Simulation summary

rhombohedral Bi₂Se₃(0001) with a rock-salt LiF(100) overlayer by r2SCAN+rVV10 with HSE06 band edges -> VBM of LiF relative to Bi₂Se₃ -3.43 eV, CBM of LiF relative to Bi₂Se₃ 8.20 eV
hexagonal MoS₂(0001) with a rhombohedral CdCl₂(0001) overlayer by r2SCAN+rVV10 with HSE06 band edges -> VBM of CdCl₂ relative to MoS₂ -3.12 eV, CBM of CdCl₂ relative to MoS₂ 0.295 eV
InScTeO₆ (P321) by r2SCAN+rVV10 -> volume 12 Å^3/atom
Fm-3m Cu(100) on Fm-3m Ir(100) by r2SCAN+rVV10 -> work of separation 4.44 J/m², closest atomic contact across the interface 2.43 Å, CPD -0.972 eV
zircon-type HfSiO₄(110) on top of orthorhombic AlGaN₂(100) [wurtzite (11-20)] by r2SCAN+rVV10 -> work of separation 1.11 J/m², closest atomic contact across the interface 1.73 Å, interface dipole barrier 0.378 eV
Fm-3m Au(111) on Fm-3m BaS(100), fit 2 by r2SCAN+rVV10 with HSE06 band edges (remark: this method failed a lab check: a barrier's change between two metals on one substrate) -> φ_Bn 1.43 eV, φ_Bp 1.64 eV
In₀.₃₁₂₅Ga₀.₆₈₇₅As₀.₇₅Sb₀.₂₅/In₀.₃₁₂₅Al₀.₆₈₇₅As₀.₃₇₅Sb₀.₆₂₅ heterostructure (substrate: InP(001)) by HSE06 with spin–orbit coupling -> CBM of In₀.₃₁₂₅Al₀.₆₈₇₅As₀.₃₇₅Sb₀.₆₂₅ relative to In₀.₃₁₂₅Ga₀.₆₈₇₅As₀.₇₅Sb₀.₂₅ 0.840 eV, VBM of In₀.₃₁₂₅Ga₀.₆₈₇₅As₀.₇₅Sb₀.₂₅ relative to In₀.₃₁₂₅Al₀.₆₈₇₅As₀.₃₇₅Sb₀.₆₂₅ -0.160 eV, calculated band gap E_g of In₀.₃₁₂₅Ga₀.₆₈₇₅As₀.₇₅Sb₀.₂₅ 0.495 eV, calculated band gap E_g of In₀.₃₁₂₅Al₀.₆₈₇₅As₀.₃₇₅Sb₀.₆₂₅ 1.17 eV
Ir on top of Si(111) by r2SCAN with HSE06 band edges -> φ_Bn 0.651 eV, φ_Bp 0.468 eV; vs measured: Ir on Si: Schottky barrier for electrons = 0.93 eV (n-type; contact is a silicide of the listed metal), Schottky barrier for holes = 0.25 eV ((001) face, laterally homogeneous, image-force corrected, I/V)